Calculated properties

Fe6Al5Ga3 (Pm)
functional: r²SCAN
remark: doubtful
avg. 1NN shell distance (Fe site): 2.627 angstrom

Ti5FeSn2O (Cm)
functional: r²SCAN
avg. 1NN shell distance (Fe site): 2.202 angstrom

Fe6TeSSe (Cm)
functional: PBEsol
avg. 1NN shell distance (Fe site): 2.416 angstrom